{"formula": "ordered PbGe0.25Sn0.75", "sg": "P2", "xc": "r2SCAN", "density [g/cm³]": 7.081, "mean distance to the nearest neighbour [Å]": 2.807, "lattice constant a [Å]": 6.625, "lattice constant b [Å]": 6.659, "lattice constant c [Å]": 6.685, "β of the conventional cell [°]": 90.31}
{"formula": "BaAl2S4 (barium thioaluminate)", "sg": "I422", "xc": "SG4", "formation energy [eV/atom]": -1.42}
{"formula": "In2Ga2AlAs5", "sg": "I-4m2", "case": "+1.6% biaxial strain in the (001) plane", "xc": "HSE06", "lattice constant a [Å]": 4.196, "lattice constant c [Å]": 28.91, "density [g/cm³]": 5.029, "mean distance to the nearest neighbour [Å]": 2.522, "shortest distance from Ga to its first shell of neighbours [Å]": 2.498, "longest distance from Ga to its first shell of neighbours [Å]": 2.504}
{"formula": "MgCdAl4O8", "sg": "F-43m", "xc": "mBEEF", "formation energy [eV/atom]": -2.97}